Computed values

r²SCAN gives Fe3ZrGe2 (space group Pmmn) a cell volume per atom of 14.7 Å^3/atom.

GGA-PBEsol predicts that Ga5Ag3La2 (space group P-4m2) has a cell volume per atom of 20.1 Å^3/atom.

r²SCAN gives GaCo2La2 (space group Immm) a cell volume per atom of 21.2 Å^3/atom.

r²SCAN predicts that SnNi2Tb2 (space group Immm) has a cell volume per atom of 19.8 Å^3/atom.

r²SCAN gives InLaS3 (space group Pnma) a cell volume per atom of 22.2 Å^3/atom.

GGA-PBEsol predicts that MnYSi (space group P4/nmm) has a cell volume per atom of 17.7 Å^3/atom.

r²SCANh predicts that NiLaB3O7 (space group Cmme) has a cell volume per atom of 9.1 Å^3/atom.

r²SCAN predicts that ZnCdSr2S4 (space group I-42m) has a cell volume per atom of 28.8 Å^3/atom.

r²SCAN gives Pd16Ni16NaSi32 (space group Cm) (spin-unpolarized) a cell volume per atom of 13.6 Å^3/atom.

r²SCAN gives strontium trisulfide (space group Aea2) a cell volume per atom of 25.2 Å^3/atom.

r²SCAN predicts that CuSrP (space group P6_3/mmc) has a cell volume per atom of 20.7 Å^3/atom.

r²SCAN predicts that CuPt11Ge24 (space group P2/m) has a cell volume per atom of 17.6 Å^3/atom.